With DFT-PBEsol, we obtain for BiNbLi2O6 (space group R-3) a directionally averaged hole effective mass (harmonic mean) of 2.114 m_e, a VRH shear modulus G of 77.20 GPa, a Hill Young's modulus EH of 192.7 GPa, an elastic stiffness constant C11 of 227.9 GPa and an elastic stiffness constant C12 of 56.38 GPa.
Calculations on InGa2AlP4 (space group Amm2) with DFT (r2SCAN) yield a directionally averaged hole effective mass (harmonic mean) of 0.271 m_e.
Calculations on BiSbBr6 (space group C2) with PBE+D3(BJ) yield a directionally averaged hole effective mass (harmonic mean) of 2.070 m_e, a VRH shear modulus G of 5.64 GPa, a Hill Young's modulus EH of 14.48 GPa, a maximum zone-centre vibrational frequency of the computational cell of 179.7 1/cm, an energy of mixing ΔE_mix (reference states: BiBr3 and SbBr3, both in space group C2/m) of 0.188 meV per atom and a Hill-averaged Poisson ratio of 0.284.
With PBE+D3(BJ), we obtain for a sheet of SrH4O3 (space group Pmc21) (2 layers) (remark: doubtful) a directionally averaged hole effective mass (harmonic mean) of 3.735 m_e.
With revTPSS, we obtain for ordered Sc0.25Al0.5In0.25N (space group Cm) (remark: doubtful) a directionally averaged hole effective mass (harmonic mean) of 0.670 m_e.
Calculations on BaSrHf2O6 (space group I-42m) with DFT-PBE (remark: doubtful) yield a directionally averaged hole effective mass (harmonic mean) of 2.256 m_e.
Calculations on GeSb2Se4 (space group R3m) with LAK yield a directionally averaged hole effective mass (harmonic mean) of 0.617 m_e.
Calculations on tetragonal PbO with DFT (LDA) yield a directionally averaged hole effective mass (harmonic mean) of 3.177 m_e.